First-principles data

- intermetallic PrNi₂Sn₂ (I4/mmm), (105) slab, non-spin-polarized: r2SCAN meta-GGA work function Φ 3.70 eV